{"formula": "Zn4STe3", "sg": "P3m1", "xc": "PET-OMat-S (machine-learned potential)", "lowest Γ-point phonon frequency excluding acoustic modes (imaginary reported as negative) [cm-1]": 32.47}
{"formula": "SbCl5", "sg": "P21/c", "case": "at 4 GPa", "xc": "r²SCAN+D3(BJ)", "lowest Γ-point phonon frequency excluding acoustic modes (imaginary reported as negative) [cm-1]": 40.78}